With ωB97M-V//r2SCAN+rVV10, we obtain for Zr(NEtMe)4 adsorbed on α-quartz SiO2(0001) with 9.7 geminal silanols per nm² (adsorbed without dissociation, 0.70/nm²) (remark: the same calculation in r2SCAN+rVV10 missed its lab check; at best metastable, as a reacted form is lower in r2SCAN+rVV10) a ΔE_ads (negative means binding) of -0.90 eV.
With ωB97M-V//r2SCAN+rVV10, we obtain for pyridine adsorbed on Si(110), with one H on each top Si atom (adsorbed without dissociation, 0.80/nm²) (remark: not checked against measurements) a ΔE_ads (negative means binding) of -0.45 eV.
Calculations on InCp adsorbed on hydroxylated α-Al2O3(0001), with 15.3 bridging OH per nm² (adsorbed without dissociation, 0.73/nm²) with rev-vdW-DF2//r2SCAN+rVV10 (remark: not checked against measurements) yield a ΔE_ads (negative means binding) of -0.49 eV.
Calculations on tBuCOOH adsorbed on hydroxylated monoclinic HfO2(-111), with 2.3 terminal OH and 2.3 bridging OH per nm² (adsorbed without dissociation, 0.76/nm²) with ωB97M-V//r2SCAN+rVV10 (remark: not checked against measurements; at best metastable, as a reacted form is lower in r2SCAN+rVV10) yield a ΔE_ads (negative means binding) of -1.72 eV.
Calculations on MoOI₃/Mo(110) with RPBE//rev-vdW-DF2 (remark: the same calculation in rev-vdW-DF2 missed its lab check; some starts fell apart, so it may be short-lived) yield a binding energy to the surface (negative if bound) of -4.58 eV and a formation energy (reference phases: Mo(s), HI(g), H₂O(g), H₂(g)) of -5.54 eV.